* ScNi₄Au in F4̄3m, #216, neutral Ni vacancy, 24-site supercell, all Δμ = 0 relative to the elemental phases: r2SCAN meta-GGA formation energy E_f 1.11 eV